formula	symmetry	case	functional	result
SiC	P3m1, no. 156	biaxial ε∥ = +3%, (11-20) plane	DFT-PBEsol	wavenumber of the lowest-lying optical phonon at the Brillouin zone centre (negative if imaginary) 159.3 cm^-1
TiHfGe2C4	P3m1, no. 156	-	DFT-r2SCAN	wavenumber of the lowest-lying optical phonon at the Brillouin zone centre (negative if imaginary) 54.43 cm^-1; ε∞ (isotropic average) 11.31; zero-frequency electronic refractive index (directional average) 3.363